the Fm3̄m PbF₂ (110)/Pm3̄m ScF₃ (110) interface was studied in r2SCAN+rVV10, where its interface separation energy equals 1.23 J/m², its minimum interfacial distance equals 2.02 Å and its interfacial dipole shift equals -3.33 eV.

Within r2SCAN+rVV10, F-43m CuI(100) on I4/mcm SrS2(001), fit 2 is found to have an interface separation energy of 1.30 J/m², a minimum interfacial distance of 2.20 Å and an interfacial dipole shift of -0.411 eV.

the PtTe₂/1L antimonene contact was studied in r2SCAN+rVV10 with HSE06 band edges (remark: this method failed a lab check: a barrier's change between two contacts, against spectra), where its Schottky barrier height for electrons equals 0.882 eV and its Schottky barrier height for holes equals 0.587 eV.

Within r2SCAN+rVV10 with HSE06 band edges, C2/c CaAl₄O₇ (111̄) contacted by Fm3̄m Ag (111) (remark: this method failed a lab check: a barrier's change between two metals on one substrate) is found to have a Schottky barrier height for electrons of 2.95 eV and a Schottky barrier height for holes of 2.93 eV.

P-3m1 MgO2H2(0001) on F-43m BeTe(110) was studied in r2SCAN+rVV10 with HSE06 band edges, where its hole barrier from MgO₂H₂ into BeTe equals -0.249 eV and its electron barrier from BeTe into MgO₂H₂ equals 3.91 eV.

Within HSE06 with r2SCAN's spin-orbit shift, a WTeS/WSe₂ heterobilayer is found to have a calculated band gap E_g of WSe₂ of 1.72 eV and a calculated band gap E_g of WTeS of 1.65 eV.

orthorhombic Lu₂Hf₄Ga₃C₃ [Cmcm] was studied in DFT-r2SCAN, where its ρ equals 10.74 g/cm3, its formation energy with respect to competing phases equals 76 meV per atom, its cohesive energy equals 6.27 eV/atom and its density of states at the Fermi energy equals 0.28 per eV per atom.

the Si₀.₃₁₂₅Ge₀.₅₆₂₅Sn₀.₁₂₅/Si₀.₇₁₈₇₅Ge₀.₂₈₁₂₅ heterojunction (substrate: Si₀.₇₅Ge₀.₂₅(001)) was studied in HSE06+SOC, where its electron barrier from Si₀.₃₁₂₅Ge₀.₅₆₂₅Sn₀.₁₂₅ into Si₀.₇₁₈₇₅Ge₀.₂₈₁₂₅ equals -0.103 eV, its hole barrier from Si₀.₃₁₂₅Ge₀.₅₆₂₅Sn₀.₁₂₅ into Si₀.₇₁₈₇₅Ge₀.₂₈₁₂₅ equals 0.684 eV, its calculated band gap E_g of Si₀.₃₁₂₅Ge₀.₅₆₂₅Sn₀.₁₂₅ equals 0.435 eV and its calculated band gap E_g of Si₀.₇₁₈₇₅Ge₀.₂₈₁₂₅ equals 1.02 eV.